clean Mo(110) vs. a-Si3N4 bearing 4.3 NH2/nm² and 4.3 NH/nm², initial uptake of MoCl5 after the inhibitor trichloro(propyl)silane (100 Pa; a full layer wherever it stays), at 10 Pa precursor
functional: transition-state theory on rev-vdW-DF2//r2SCAN+rVV10 (no better than guessing on published processes)
remark: this method missed its lab check on sticking probabilities; first steps on ideal surfaces, not a film's selectivity; one patch of a glass that a learned potential made; the limits are for a further step that takes 1 s or no time; the slab has a lower form; this approach missed its lab check on selectivity; uptake on Mo(110) is rough; uptake on Si3N4 is rough
lower limit of log10 of the uptake-rate ratio Mo(110)/Si3N4 at 250 °C: 17.6
upper limit of log10(R_Mo(110)/R_Si3N4) for uptake at 250 °C: 18.7